Computed values

We ran PBEsol on the (001) surface plane of padmaite (PdBiSe) (6.4 Å film) and found that its EA is 4.4 eV.

When a sheet of MnPt3O8 is calculated with PBEsol, the EA is 6.1 eV.